Calculated properties

compound, space group, system, method, remark, result, measured
ZnSn₂O₅ (zinc tin oxide), "Cmcm, No. 63", "(001) surface plane, 5.2 Å thick film", PBE+D3, -, WF 6.02 eV, -
CoNi₂Cu intermetallic, "Pmm2, No. 25", -, MACE-MPA-0 (machine-learned potential), -, mean atomic volume 11.2 Å³/atom, -
BAl₂N₃, "Cm, No. 8", -, PBE0@PBE, -, calculated E_gap 6.36 eV, -
B1 indium mononitride(110) surface, -, 6.6 Å thick film, revPBE, -, calculated E_gap 0.00 eV, "bulk InN (wurtzite, P63mc): band gap 0.67 eV (300 K)"
InGaNSb(112̄0) surface, "R3m, No. 160", 3.9 Å thick film, DFT (LDA), -, electron affinity χ 3.78 eV, -
GeSi₂(112̄0) surface, "P3m1, No. 156", "5.8 Å slab, dangling bonds saturated with H", DFT (LDA), -, calculated lowest direct band-gap energy E_dir 1.513 eV, -
Ca₃BN₃(110) surface, "P4/mmm, No. 123", 10.1 Å thick film, revPBE, doubtful: it includes the strain energy of another functional's geometry, surface energy per unit area 0.56 J m⁻², -
SnGe₃Te₄, "Cm, No. 8", "neutral Te vacancy (site 3 of 4), 32-atom host supercell, chemical potentials taken from the elemental phases", PET-OMAD-S (machine-learned potential), -, E_f 1.56 eV, -